We ran transition-state theory on RPBE//r2SCAN+rVV10 on the etch step (*Si)(*SiH)2SiH + HBr(g) → (*SiH)2SiHBr + *SiH (HBr breaking the Si-Si back bond) on Si(110) surface with each topmost Si atom bonded to one H atom (cell area 1.25 nm²) (remark: r2SCAN+rVV10 missed its lab check on barriers) and found that its log10 of the rate of crossing the barrier in s⁻¹ (from the gas at 1 Torr, per free site, 25 °C) is -38.8, its log10 of the rate of crossing the barrier in s⁻¹ (from the gas at 1 Torr, per free site, 250 °C) is -20.8 and its log10 of the rate of crossing the barrier in s⁻¹ (from the gas at 1 Torr, per free site, 600 °C) is -11.1.